DFT results

HISS predicts that C_Hf point defect close to the interface of amorphous HfO2 on amorphous SiO2 (0.1 Å into the amorphous SiO2 from interface 2, at a site bonded to 7 O) (remark: one site in one model; a metastable level in HSE06; includes a wider rearrangement of the stack; involves a charge at which the stack's own anions bond to each other; not converged with the cell's size; its depth differs with its charge; the same calculation in HSE06 missed its lab check) has a (+2/+1) charge transition level above the VBM of amorphous HfO2 of 2.21 eV.